Compound; Space group; Theory; net spin moment [μ_B/atom]
Ag₂GeTe₃; #9; DFT (r2SCAN); 0.00
BaZnSb₂; #139; r2SCAN+rVV10; 0.00